Simulation summary

Task: estimate the CHGNet 0.3.0+D3(BJ) (machine-learned potential) result for InSb (F-43m) (on the lattice of GaSb).
Answer: elastic stiffness constant C11 2.35 GPa, elastic stiffness constant C12 34.22 GPa and elastic stiffness constant C44 -30.20 GPa

In experiments on In0.5Al0.25Ga0.25P (alloy, F-43m), the band gap is 2.25 eV (disordered alloy, at direct-indirect crossover composition).
Task: estimate the PBEsol+D3(BJ) result for ordered In0.5Al0.25Ga0.25P (No. 156).
Answer: calculated energy band gap 0.91 eV